Simulation summary

At the r2SCAN level, TaNb2Pt3 in Pmma shows a free-carrier plasma frequency of 4.77 eV, a √⟨v_F²⟩ of 5.61 ×10⁵ m/s, an electrical resistivity times electron MFP of 13.1 ×10⁻¹⁶ Ω m², a lowest Drude plasma frequency of 3.06 eV, a highest plasma frequency ω<sub>p</sub> in any direction of 6.49 eV and a ρ<sub>0λ</sub> along the best axis of 7.94 ×10⁻¹⁶ Ω m².

At the r2SCAN level, NaPd<sub>6</sub>InO<sub>8</sub> in Pm-3 shows a free-carrier plasma frequency of 1.10 eV, a √⟨v_F²⟩ of 1.81 ×10⁵ m/s and an electrical resistivity times electron MFP of 80.0 ×10⁻¹⁶ Ω m².